Computed values

| formula | symmetry | system | functional | result | expt. |
|---|---|---|---|---|---|
| ordered W0.5Mo0.5Si2 | Cmmm | point defect V_W^×, cell size N_atoms = 36 | PBE | density of states within about 0.4 eV of the Fermi level 0.121 states/eV per atom | - |
| GaPO4 | I-4 | (100) slab, thickness t = 4.9 Å | PBEsol | ionization energy 8.23 eV | - |
| CsCl-type CsBr | Pm-3m | - | PBE | longitudinal speed of sound in a polycrystal 2.284 km/s; transverse speed of sound in a polycrystal 1.297 km/s; elastic Debye temperature 122.6 K | longitudinal speed of sound 2.464 km/s (CsCl structure, polycrystal, derived from elastic constants and density, VRH average), transverse speed of sound 1.393 km/s (CsCl structure, polycrystal, derived from elastic constants and density, VRH average), Debye temperature 151 K (CsCl type, 298 K) |
| Ce2ZrS6 | P-3m1 | point defect V_Ce^×, cell size N_atoms = 36 | PBEsol | mean outward shift of the defect site's first shell of neighbours 0.106 Å; largest shift of a host atom 0.433 Å | - |